DFT results

A Ta_W center (site 3 of 3) in Mo2N5W3 (Cm, no. 8) (x_Ta = 16.7%) was studied in SCAN (remark: doubtful: the cells may differ in a second way, such as a distortion that only some of them made, so their differences needn't come from the stated change), where its density of states N(E) averaged over approximately E_F ± 0.4 eV equals 0.458 states/eV per atom.
rock-salt TiN (Fm-3m) was studied in PBE, where its density of states N(E) averaged over approximately E_F ± 0.4 eV equals 0.393 states/eV per atom.
Within PBEsol, a Zn_Ni center (next to 4 Co, 4 Fe and 4 Ni) in Co3Fe2Ni3 (P4mm, no. 99) (x_Zn = 8.33%) is found to have a density of states N(E) averaged over approximately E_F ± 0.4 eV of 0.919 states/eV per atom, a spin polarization around the Fermi energy of -43.70 %, a total spin magnetic moment of the cell of 45.91 μ_B and a largest atomic spin magnetic moment of 2.660 μ_B.
A V_N[0] center (next to 6 Nb) in N4Nb3Ta (P-6m2, no. 187) (simulation box of 32 atoms) was studied in r2SCAN, where its density of states N(E) averaged over approximately E_F ± 0.4 eV equals 0.307 states/eV per atom.
A V_Ga[0] center in L12 Ga3Lu (simulation box of 32 atoms) was studied in r2SCAN (remark: doubtful), where its density of states N(E) averaged over approximately E_F ± 0.4 eV equals 0.344 states/eV per atom.
A C_N center (next to 3 Hf and 3 Zr) in HfN2Zr (C2/m, no. 12) (x_C = 6.25%) was studied in r2SCAN, where its density of states N(E) averaged over approximately E_F ± 0.4 eV equals 0.298 states/eV per atom.
GeMoSi (I4mm, no. 107) was studied in PBE, where its density of states N(E) averaged over approximately E_F ± 0.4 eV equals 0.187 states/eV per atom.
A P_Si center (site 2 of 2) in C5Si4Ta (Imm2, no. 44) (x_P = 12.5%) was studied in PBE, where its density of states N(E) averaged over approximately E_F ± 0.4 eV equals 0.228 states/eV per atom.